Simulation summary

NbNi₂ in P6/mmm
functional: HISS
DOS within ~0.2 eV of EF: 0.766 states/eV per atom
average Fermi velocity: 5.310 10⁵ m/s

Zr₈Pd in I4/mmm, lattice fixed to that of Ta₈Pd
functional: HISS
DOS within ~0.2 eV of EF: 0.982 states/eV per atom